Calculated properties

HSE06 hybrid DFT gives Ag substituting for Cd in BeCdGe2P4 [I-4] (1 in 5) (remark: doubtful: it includes the strain energy of another functional's geometry) a ΔE_sub of 1.47 eV.
DFT (PBEsol) gives CaCu2Al2 [I4/mmm] a density of electronic states g(E) within roughly 0.4 eV on either side of the Fermi level of 0.473 states/eV per atom.